First-principles data

## Zr(NEtMe)4 adsorbed on bare α-quartz SiO2(0001), closed by siloxane bridges, adsorbed as the whole molecule, 0.70 per square nanometre
HSE06-D3//r2SCAN+rVV10 results
remark: not checked against measurements
adsorbate binding energy Eb (more negative = stronger binding): -0.99 eV

## N2 adsorption on NH2- and H-covered Si(100)-2×1, one NH2 and one H per dimer, all NH2 on the same side of the row, adsorbed as the whole molecule, 0.85 per square nanometre
ωB97M-V//r2SCAN+rVV10 results
remark: not checked against measurements
adsorbate binding energy Eb (more negative = stronger binding): -0.11 eV